First-principles data

r2SCAN meta-GGA run on Ag1 Sc2 Si2 (space group P4/mbm, #127) finished: mean Sc Bader volume = 11.5 Å3, mean Ag Bader volume = 23.0 Å3, mean Si Bader volume = 21.5 Å3
r2SCAN meta-GGA run on Ge1 P1 Ru2 (space group P21/c, #14) finished: mean Ru Bader volume = 14.7 Å3, mean Ge Bader volume = 13.5 Å3, mean P Bader volume = 13.0 Å3
r2SCAN meta-GGA run on Ag1 F6 Sr2 (space group P-1, #2) finished: mean Ag Bader volume = 16.0 Å3, mean Sr Bader volume = 16.4 Å3, mean F Bader volume = 15.0 Å3
r2SCAN meta-GGA run on ScZrFeCu (space group F-43m) finished: mean Sc Bader volume = 11.1 Å3, mean Zr Bader volume = 15.7 Å3, mean Fe Bader volume = 20.5 Å3, mean Cu Bader volume = 19.2 Å3
r²SCAN+rVV10 run on C9H10EuN3O9 (space group P-1) finished: mean Eu Bader volume = 14.5 Å3, mean C Bader volume = 8.9 Å3, mean O Bader volume = 16.8 Å3, mean N Bader volume = 13.5 Å3, mean H Bader volume = 3.3 Å3
r2SCAN meta-GGA run on Ca6Au3Zn (space group P21/m) finished: mean Ca Bader volume = 17.6 Å3, mean Au Bader volume = 48.5 Å3, mean Zn Bader volume = 40.1 Å3
r2SCAN meta-GGA run on Mg2 Y1 Zn1 (space group Cmcm, #63) finished: mean Y Bader volume = 20.5 Å3, mean Mg Bader volume = 13.4 Å3, mean Zn Bader volume = 42.8 Å3
r2SCAN meta-GGA run on YCmS3 (space group Cmcm, #63) finished: mean Y Bader volume = 14.2 Å3, mean Bader volume per curium atom = 19.5 Å3, mean S Bader volume = 27.9 Å3